dissociative attachment of a free electron to InHF2 (gas phase, products InF2⁻ and H) | PBE0-D3(BJ)//ωB97X-D3(BJ) (remark: not checked against measurements) | thermodynamic threshold (T = 0 K) -0.29 eV